DFT results

| Formula | Space group | System | Functional | Remark | Result |
|---|---|---|---|---|---|
| InP | F-43m | Be on In's site at the In core of the perfect 60° dislocation, Burgers vector 1/2⟨110⟩, line along ⟨110⟩, glide plane (111), core structure: glide set, with a 5/7 ring and a single period, one defect per 16.7 Å of line | HSE06 on r2SCAN geometries | the same calculation in r2SCAN missed its lab check in Si; includes the potential of a charged line, which depends on the cell | Eb to the dislocation (q = -1, Eb > 0 attractive) 0.56 eV |
| Si | Fd-3m | interstitial Mg at the perfect 60° dislocation, Burgers vector 1/2⟨110⟩, line along ⟨110⟩, glide plane (111), core structure: glide set, with a 5/7 ring and its core atoms paired along the line, one defect per 15.4 Å of line | r²SCAN | this method missed its lab check | Eb to the dislocation (q = +2, Eb > 0 attractive) 1.07 eV; Eb to the dislocation (q = +1, Eb > 0 attractive) 1.52 eV |